First-principles data

Task: estimate the r²SCAN+rVV10 result for AlTe₃Y in Ama2.
Answer: pressure coefficient of the band gap dE_g/dP -45.1 meV/GPa, calculated volume deformation potential of the band gap aV 0.72 eV, calculated direct-gap volume deformation potential aV 0.81 eV and B 15.9 GPa

Q: What does r²SCAN+rVV10 give for Ba₃GeS₅ in I4/mcm?
A: The pressure coefficient of the band gap dE_g/dP is -4.2 meV/GPa, the calculated volume deformation potential of the band gap aV is 0.18 eV, the calculated direct-gap volume deformation potential aV is 0.18 eV and the B is 43.8 GPa.

Q: What does r²SCAN give for CaO₄Sc₂ in Pnma?
A: The pressure coefficient of the band gap dE_g/dP is -0.3 meV/GPa, the calculated volume deformation potential of the band gap aV is 0.05 eV, the calculated direct-gap volume deformation potential aV is 0.05 eV and the B is 156 GPa.

Q: What does r²SCAN+U give for NiO₆TeTi in P3̄1c?
A: The pressure coefficient of the band gap dE_g/dP is -1.9 meV/GPa, the calculated volume deformation potential of the band gap aV is 0.27 eV, the calculated direct-gap volume deformation potential aV is -0.23 eV, the fractional change in magnetic moment per fractional change in volume is 0.00 and the B is 142 GPa.